Calculated properties

Sc2NbPt6Ni3 (C2/m, no. 12) was studied in LDA (remark: doubtful: it includes the strain energy of another functional's geometry), where its excess enthalpy over a mechanical mixture of P4/mmm ScPt2Ni and P4/mmm NbPt2Ni equals -81.19 meV atom⁻¹.